Crystal; Space group; Case; Functional; Result
AuPt2Y3Zn3; P31m; -; AM05; electronic DOS in a window of about ±0.4 eV centered on the Fermi energy 0.648 states/eV per atom
NOTi10; P-1; -; r²SCAN; "electronic DOS in a window of about ±0.4 eV centered on the Fermi energy 0.768 states/eV per atom; mixing energy relative to Ti5O and Ti5N in the C2/c structure -2.886 meV atom⁻¹"
dicobalt boride (Co2B); I4/mcm; As_Co center, 1-in-16 replacement; GGA-PBEsol; "electronic DOS in a window of about ±0.4 eV centered on the Fermi energy 0.963 states/eV per atom; spin polarization near the Fermi level -39.06 %; total spin magnetic moment of the cell 10.91 μB; max. atomic spin moment ms 1.168 μB"
Ba5Ga2Sb; Fmmm; V_Ba (q = 0) center (site 1 of 3), 32 atoms per supercell; LDA; electronic DOS in a window of about ±0.4 eV centered on the Fermi energy 0.848 states/eV per atom
hcp Al; P63/mmc; Ga substituting for Al, 1 in 48; r²SCAN; electronic DOS in a window of about ±0.4 eV centered on the Fermi energy 0.403 states/eV per atom
Ti6PdSn; Pm-3; neutral Ti-on-Sn antisite, 32-atom cell; GGA-PBEsol; electronic DOS in a window of about ±0.4 eV centered on the Fermi energy 1.334 states/eV per atom
LaRh4Si4Y; Cmmm; Ni_Si center (site 1 of 2), 1-in-12 replacement; GGA-PBEsol; electronic DOS in a window of about ±0.4 eV centered on the Fermi energy 0.487 states/eV per atom
Co2P2Ta; P-3m1; Cl_P center, 1-in-12 replacement; HSE; electronic DOS in a window of about ±0.4 eV centered on the Fermi energy 0.357 states/eV per atom
MgO4Ti2; Fd-3m; Mn_Ti center, doped with 25% manganese; LAK; "electronic DOS in a window of about ±0.4 eV centered on the Fermi energy 0.239 states/eV per atom; spin polarization near the Fermi level 83.70 %; total spin magnetic moment of the cell 7.003 μB; max. atomic spin moment ms 4.476 μB"
NpS2; P4/nmm; -; rev-vdW-DF2; "electronic DOS in a window of about ±0.4 eV centered on the Fermi energy 1.859 states/eV per atom; spin polarization near the Fermi level 84.07 %; max. atomic spin moment ms 3.517 μB"
B4Ba2Pd5; C2/m; Al_B center (9-fold site), 1-in-12 replacement; GGA-PBEsol; electronic DOS in a window of about ±0.4 eV centered on the Fermi energy 0.327 states/eV per atom
MoS3TaTe; P2/m; -; HISS; electronic DOS in a window of about ±0.4 eV centered on the Fermi energy 0.321 states/eV per atom